Computed values

Within revTPSS, V2CGe (P63/mmc) (at 9 GPa) is found to have a density of states within about 0.2 eV of the Fermi energy of 0.603 states/eV per atom.
Ag5Au (Pmmm) was studied in DFT (PBEsol), where its density of states within about 0.2 eV of the Fermi energy equals 0.252 states/eV per atom.
WVTe4 (P-6m2) was studied in r2SCAN0, where its total magnetic moment per atom equals 0.17 Bohr magnetons per atom.
Within PET-OMat-S (machine-learned potential), tetragonal ScCs2Cl5 (P4/mmm, no. 123) is found to have a lowest Γ-point phonon frequency excluding acoustic modes (imaginary reported as negative) of 34.53 cm-1.